HSE06 ΔSCF gives a Zn atom (bonded to 3 O at 1.97 to 2.16 Å and 1 Zn at 2.81 Å; 1.8 Å from the defect's centre; 2.9 Å into the amorphous InGaZn4O7 from the interface) at an O vacancy (charge 0; 2.2 Å into the amorphous InGaZn4O7 from the interface) in a stack of bilayer of a-Al2O3 on top of a-InGaZn4O7 (remark: atoms' shifts narrowly missed their lab check; one small model of the interface) a Zn 2p core-level shift with respect to the mean binding energy in the interior of a-InGaZn4O7 without the defect of 0.56 eV. LAK ΔSCF on r2SCAN geometries gives a Zn atom (with a share of the trapped electrons; neighbours O at 1.95, 1.96 and 2.34 Å; nearest metal In at 2.53 Å; 0.93 Å from the defect) at an O vacancy with one H 2.9 Å away (charge -1; as H on metal; the missing O was bonded to 2 In and 2 Ga; the metals nearest to the vacant site are Zn at 0.9 Å, In at 2.2 Å, In at 2.4 Å, Ga at 2.6 Å and Zn at 3.4 Å) in amorphous In-Ga-Zn oxide (In:Ga:Zn = 2:3:1) (remark: not checked against measurements; a learned potential made the glass; metals trap two of the electrons, and in HSE06 such forms are almost never as stable as charge +1; without the cell's charged background, about 0.2 eV higher per unit of positive charge) a Zn 2p BE shift vs. mean Zn BE of the defect-free film of 0.27 eV. HSE06 ΔSCF on r2SCAN geometries gives a Zn atom (neighbours O at 1.95, 1.95, 2.01 and 2.04 Å; nearest metal Zn at 2.78 Å; 2.17 Å from the defect) at interstitial H (charge +1; as a hydroxyl; nearest metals Zn at 2.2 Å, Zn at 2.3 Å, Zn at 2.5 Å, Zn at 2.7 Å and Zn at 2.7 Å) in amorphous In-Zn oxide (In:Zn = 1:3) (remark: not checked against measurements; a learned potential made the glass; without the cell's charged background, about 0.2 eV higher per unit of positive charge) a Zn 2p BE shift vs. mean Zn BE of the defect-free film of -0.08 eV. HSE06 ΔSCF on r2SCAN geometries predicts that a Zn atom (neighbours O at 1.96, 1.98, 1.98 and 2.09 Å; nearest metal Zn at 2.71 Å; 2.54 Å from the defect) at an O vacancy (charge +2; the missing O was bonded to 2 Ga and 2 Zn; nearest metals Zn at 2.1 Å, Ga at 2.5 Å, Zn at 2.5 Å, Ga at 3.3 Å and Ga at 3.3 Å) in amorphous In-Ga-Zn oxide (In:Ga:Zn = 1:3:6) (remark: not checked against measurements; a learned potential made the glass; includes a lasting rearrangement of the glass; without the cell's charged background, about 0.2 eV higher per unit of positive charge) has a Zn 2p BE shift vs. mean Zn BE of the defect-free film of 0.82 eV.